First-principles data

PET-OMat-S (machine-learned potential) gives Cr5W4 (space group P-3m1) a bulk modulus of 259 GPa.